Computed values

formula	space group	method	remark	result
HfO2: monoclinic HfO2 with 1 O and 2 Ta added, and 2 Hf removed, in charge state +1, structure 596c63	-	PBEsol	-	relative energy (starting structure = 0) -2.20 eV
diamond (C), doped with 10^19 cm⁻³ B, grown at 1700 °C	-	r2SCAN	an upper limit	log10 of the compensating charge density in e/cm³ 12
TlGa(BO3)2	No. 148	r2SCAN+rVV10	-	cell volume per atom 10 Å³ per atom
La2Ir(1 0 0) slab	No. 140	GGA-PBE	-	surface energy per unit area 0.5 J/m²
2H-SiC	No. 186	r2SCAN+rVV10	-	total magnetic moment per atom 0.0 Bohr magnetons per atom
C-doped BP (10^20.05 cm⁻³) grown at 1100 °C with an anion share of 0.5	-	r2SCAN	-	log10 p (cm^-3) 17.74; acceptor ionization energy EA 0.0638 eV; log₁₀(solubility/cm⁻³) 16.97; supersaturation in energy terms 0.846 eV
Ba2CuSi(3 1 0) slab	No. 63	r2SCAN meta-GGA	-	work function φ 2.1 eV
Bi(IO3)2Br	C2	r2SCAN meta-GGA	-	electronic contribution to the dielectric constant from r2SCAN 4.77
KRaAs	No. 216	HSE06 hybrid DFT	-	calculated band gap 1.1 eV
GaAs:Zn ([Zn] = 10^17.65 cm⁻³, growth temperature 800 °C, anion share 1)	-	r2SCAN	-	log10 p (cm^-3) 17.58; acceptor ionization energy EA 0.0222 eV; log₁₀(solubility/cm⁻³) 20.22; supersaturation in energy terms -1.05 eV
ZnNiF6	No. 149	r2SCAN+rVV10	-	D_calc 3.93 g cm⁻³; formation energy with respect to competing phases 58 meV per atom; cohesive energy Ec 3.52 eV atom⁻¹
Ti3V2Sn3	No. 193	r2SCAN meta-GGA	-	maximum on-site magnetic moment 1.74 Bohr magnetons; μ_0M_s 0.00 T; absolute value of the spin polarization at EF 0.0 %; ferromagnetic stabilization energy relative to the lowest competing magnetic order -187 meV per magnetic atom
Ba3S2F2	No. 166	HSE06 with spin-orbit coupling	-	difference between the minimum direct gap and the fundamental gap (HSE06+SOC) 0.15 eV
Cu5Hg2Ga5Cl24	No. 3	r2SCAN meta-GGA	-	D_calc 3.41 g cm⁻³; formation energy with respect to competing phases 43 meV per atom; cohesive energy Ec 2.82 eV atom⁻¹
Na2CN2	No. 12	r2SCAN meta-GGA	-	total magnetic moment per atom 0.0 Bohr magnetons per atom
MgPtAl(1 0 1) slab	No. 62	learned potential, on a structure that it relaxed and DFT didn't	-	E_ads(H) from an ML potential on its own relaxed geometry without DFT relaxation -0.14 eV; CH3 adsorption energy from a machine learning potential (structure relaxed with that potential, not DFT) 0.38 eV; adsorption energy difference (H minus CH3) from a machine-learning interatomic potential at its own optimized geometry without DFT reoptimization -0.52 eV
ordered K0.5Li0.5BiO3	No. 146	HSE06+D3	-	cell volume per atom 13 Å³ per atom
NiCu2Zn	No. 123	GGA-PBE	-	total magnetic moment per atom 0.0 Bohr magnetons per atom
ScIr4In4(0001) slab	No. 166	RPBE	on the second side of (0001), nearest to Ir	RPBE activation energy for H2 dissociation from the gas phase 0.45 eV; RPBE energy of the H2 dissociation transition state relative to the gas-phase molecule and clean surface 0.45 eV; RPBE energy of H2 fragments coadsorbed on neighboring sites -0.81 eV
Pb2HgO2Cl2	C2/m	r2SCAN+rVV10	-	total magnetic moment per atom 0.0 Bohr magnetons per atom
Sr2BiGaO6	R-3	HSE06 hybrid DFT	-	calculated band gap 1.8 eV
La2Rh	No. 140	GGA-PBE	-	total magnetic moment per atom 0.0 Bohr magnetons per atom
LaRh6Ge4	No. 187	r2SCAN meta-GGA	-	D_calc 10.04 g cm⁻³; formation energy with respect to competing phases -41 meV per atom; cohesive energy Ec 5.52 eV atom⁻¹; D(EF) 0.34 per eV per atom
Si: the Si(001) surface with 1 Cl, 2 F and 1 H added, structure d5163c	-	PBEsol	-	relative energy (starting structure = 0) -0.15 eV